Computed values

We ran MACE-MPA-0 (machine-learned potential) on a neutral Sn antisite on the Ge site (site 5 of 6) in SnSi5Ge6 in #8 (36-atom cell, chemical potentials of the pure elements) and found that its E_form is 0.30 eV.

When a neutral native O interstitial in SrAu2O4 (strontium gold oxide) in #88 (28-atom cell, chemical potentials of the pure elements) is calculated with PBE+D3(BJ) (remark: doubtful: it includes the strain energy of another functional's geometry), the E_form is 1.50 eV.

When a neutral native C interstitial in Hf2NbCN2 in #156 (24-atom cell, chemical potentials of the pure elements) is calculated with DFT (PBEsol), the E_form is 4.26 eV.

When a neutral Cr antisite on the Mo site in MoCr2Si6 (molybdenum chromium silicide) in #21 (36-atom cell, chemical potentials of the pure elements) is calculated with PET-OMat-S (machine-learned potential), the E_form is 0.22 eV.